DFT results

Formula; Symmetry; Functional; Remark; Energy of mixing from La2Zr2O7 and Y2Zr2O7 in the Fd-3m structure [meV/atom]
LaY3Zr4O14; R-3m; LAK; doubtful: it includes the strain energy of another functional's geometry; 3.754